crystal, case, functional, remark, quadrupole coupling C_Q of ¹⁷O [MHz], field-gradient asymmetry η
amorphous InGaZnO4 of low density (4.75 g/cm³), "O atom (bonded to 3 In; 3.14 Å from the defect) at an O vacancy (charge 0; the missing O was bonded to 2 In and 1 Zn; nearest metals In at 1.8 Å, Zn at 2.2 Å, In at 2.5 Å, Ga at 3.3 Å and In at 3.6 Å)", r2SCAN, such values missed their lab check; a learned potential made the glass; includes a lasting rearrangement of the glass, 5.61, 0.54